Calculated properties

* Ba4Pd4Li3CdZn4 (R3m): GGA-PBEsol formation energy -0.38 eV per atom